gaseous Zr(NEtMe)⁺, triplet, rearranged, cation of: (ethylmethylamido)zirconium by r2SCAN-D4//ωB97X-D3(BJ) (remark: the singlet is spin-contaminated, so the true gap is probably about twice this) -> E(singlet) − E(triplet) 0.21 eV
InGaZnO4 (space group P2/m, no. 10), Os_Ga center, Ga and Zn ordered in rows, charge +2, spin 1/2, about Cs symmetry by DD-PBE0 on HSE06 geometries -> summed spin population Σρ(Ga) 0.00 electrons, summed spin population Σρ(In) 0.01 electrons, summed spin population Σρ(O) 0.31 electrons, summed spin population Σρ(Os) 0.68 electrons, summed spin population Σρ(Zn) 0.01 electrons